Simulation summary

* Ag in Fm-3m, (311) surface, 12.2 Å film: EAM (force field) surface energy per unit area 0.76 J m⁻² [experimental value: Ag (Fm-3m): mean surface energy = 1.12 J/m² (solid at melting point)]
* CrRh4 (1 1 0) surface in I4/m, slab thickness = 4.2 Å: PBEsol+SOC surface energy per unit area 3.02 J m⁻²
* CrIrGa2 (1 1 0) surface in Fm-3m, slab thickness = 10.7 Å: GGA-PBEsol surface energy per unit area 1.37 J m⁻²
* stannite Cu2HgSiTe4 (1 0 0) surface, slab thickness = 15.2 Å: BEEF-vdW (remark: doubtful: it includes the strain energy of another functional's geometry) surface energy per unit area 0.32 J m⁻²
* MoAl2 (0 0 1) surface in Cmcm, slab thickness = 5.5 Å: GGA-PBEsol surface energy per unit area 2.43 J m⁻²
* Ta2Ge (1 0 0) surface in Pnma, slab thickness = 10.2 Å: HSEsol (remark: doubtful: it includes the strain energy of another functional's geometry) surface energy per unit area 3.41 J m⁻²
* CaZnAs (0 1 0) surface in C2/m, slab thickness = 4.2 Å: HSE12s (remark: doubtful: it includes the strain energy of another functional's geometry) surface energy per unit area 0.66 J m⁻²
* Si3C2Ge (0 1 0) surface in Cm, slab thickness = 9.3 Å: r²SCAN surface energy per unit area 1.33 J m⁻²
* TiCu2 (10-10) surface in P6/mmm, slab thickness = 14.5 Å: GGA-PBEsol surface energy per unit area 2.37 J m⁻²
* Ni6Ge2Si (10-10) surface in P-62m, slab thickness = 16.7 Å: r²SCAN (remark: doubtful: it includes the strain energy of another functional's geometry) surface energy per unit area 1.88 J m⁻²
* BiAs3Se6 in P21/m, (010) surface, 7.7 Å film: PET-OMAD-S (machine-learned potential) surface energy per unit area 0.29 J m⁻²
* Sc5Ir4In (1 0 1) surface in P4/mmm, slab thickness = 9.2 Å: vdW-DF-cx (remark: doubtful: it includes the strain energy of another functional's geometry) surface energy per unit area 2.42 J m⁻²